Task: estimate the DFT (LDA) result for a germanium atom occupying an aluminum lattice site (Ge_Al) (next to 8 Ni) in Ni3CuAl4 in Pmmm, orthorhombic (1 out of 16) (remark: doubtful: it includes the strain energy of another functional's geometry).
Answer: ΔE_sub 1.14 eV